Simulation summary

| formula | space group | system | functional | remark | result |
|---|---|---|---|---|---|
| Nb4RuAlN2 (niobium ruthenium aluminum nitride) | P-6m2 | - | r2SCAN+D3(BJ)-ATM | - | calculated E_gap 0.00 eV |
| Y-Sc-Pt-Pd compound Y2ScPt6Pd3 | C2/m | -1.5% biaxial strain in the (010) plane | r²SCAN | - | cell volume per atom 16.4 Å^3/atom |
| PbCdBr2I2 | C2/m | +3.38% shear strain between [010] and [001] | r2SCAN+rVV10 | - | calculated E_gap 2.89 eV |
| Mg2CdO3 (magnesium cadmium oxide) | P-3m1 | - | PET-OMat-S+D3(BJ) (machine-learned potential) | - | cell volume per atom 10.6 Å^3/atom |
| Cd2Zn5Te7 (cadmium zinc telluride) | R3m | - | PET-MAD-S 1.6 (machine-learned potential) | - | C44 16.68 GPa; Voigt-Reuss-Hill Poisson ratio ν_VRH 0.301; longitudinal sound speed in the polycrystalline material 3.534 km/s; v_t (polycrystal) 1.887 km/s; Θ_D (elastic) 201.2 K |
| Cs2Bi2O5 (cesium bismuth oxide) | P1 | -2.25% uniaxial strain along [100] | GGA-PBEsol | - | cell volume per atom 23.2 Å^3/atom |
| SrSnTeO6 | P312 | - | HSE | doubtful | directional harmonic mean hole mass ⟨1/m_h*⟩⁻¹ 4.738 m₀ |
| Y3AlN (yttrium aluminum nitride) | Pm-3m | -0.8% biaxial strain in the (111) plane | r²SCAN | - | room-temperature resistivity 24.7 μΩ-cm |
| CdHg2Be2Te5 | R3m | - | HSE | - | calculated min. direct gap 0.893 eV |
| Mo2VC2 | R-3m | - | GGA-PBEsol | - | basal-plane ρλ 7.699 10⁻¹⁶ Ω m²; c-axis resistivity–mean free path product 15.07 10⁻¹⁶ Ω m²; Voigt-Reuss-Hill Poisson ratio ν_VRH 0.298; longitudinal sound speed in the polycrystalline material 7.704 km/s; v_t (polycrystal) 4.129 km/s; Θ_D (elastic) 620.7 K |
| SrSc2In3 | P4/mmm | - | vdW-DF-cx | doubtful: it includes the strain energy of another functional's geometry | formation energy -0.47 eV/atom |
| La5Ta2O12 | C2/m | - | r2SCAN+D3(BJ)-ATM | doubtful: a missing or small moment may come from starting with too little spin, or none | density of states within about 0.4 eV of the Fermi energy 0.091 states/eV per atom |
| D022 VNi3 | - | - | r2SCAN+rVV10 | - | formation energy -0.23 eV/atom |
| PtMgIn | F-43m | - | r²SCAN | - | density of states within about 0.4 eV of the Fermi energy 0.413 states/eV per atom; frequency of the highest optical mode at Γ in the computed cell 242.0 1/cm |
| CdHg4Se5 | Imm2 | - | PET-OMat-S (machine-learned potential) | - | lowest q = 0 optical phonon frequency ν_opt (minus sign if imaginary) 21.22 1/cm |
| Ta-Cu-In compound Ta2Cu2In | I4/mmm | - | vdW-DF-cx | - | density of states within about 0.2 eV of the Fermi energy 0.942 states/eV per atom |